First-principles data

ordered Mg0.25Zn0.75Te (space group #31)
functional: r²SCAN+rVV10
compression modulus: 48 GPa